Calculated properties

BaMgY2O5 (space group Immm) was studied in DFT-PBEsol, where its electron effective mass equals 0.70 electron masses.